At the PBEsol level, CuPt-ordered InGaSb2 [R3m] shows an energy relative to the C222 structure of -73.48 meV/atom.